SrAu5Al2As (R3m) / DFT (PBEsol) / net spin moment 0.00 Bohr magnetons per atom
Sr4SnO5 (P-1) / DFT (r2SCAN) / V/N 17.4 A^3/atom
Sr7Tc8O24 (P-4m2) / DFT (r2SCAN) / enthalpy of formation -2.33 eV per atom
S6O18 (P-1) / G₀W₀@r²SCAN / theoretical minimum direct band gap (G0W0+SOC) 9.54 eV / theoretical energy difference between the lowest direct and fundamental quasiparticle gaps (G₀W₀ including spin–orbit coupling) 0.03 eV